Computed values

half-Heusler ThRhSb was studied in r²SCAN, where its calculated bandgap equals 0.9 eV.